r2SCAN predicts that tetragonal Fe$_6$GaGe in P4/mmm has a pressure shift rate of the highest-frequency vibrational mode of 3.3 cm-1/GPa, a Grüneisen parameter of the highest-frequency mode of 1.74, a lowest mode gamma of vibrations at 50 cm-1 or higher of 1.5 and a bulk modulus of 160 GPa.
r²SCAN+rVV10 predicts that orthorhombic RbAgThSe$_3$ in Cmcm (T = 300 K) has a frequency at 50% cumulative lattice thermal conductivity of 33 1/cm and a frequency at 90% cumulative lattice thermal conductivity of 76 1/cm.
r2SCAN predicts that Hf3In in Pm-3m has a ρ(300 K) of 35 μΩ-cm.
r²SCAN+rVV10 predicts that tetragonal InSn$_2$Se$_4$ in I-42d (T = 300 K) (remark: metallic, and in good metals electrons carry most of the heat; the lattice part leaves out scattering by electrons, so may be too high) has an a-axis lattice thermal conductivity of 0.68 W m-1 K-1, a lattice thermal conductivity along [010] of 0.68 W m-1 K-1 and a lattice thermal conductivity κ$_l$ in the c direction of 0.63 W m-1 K-1.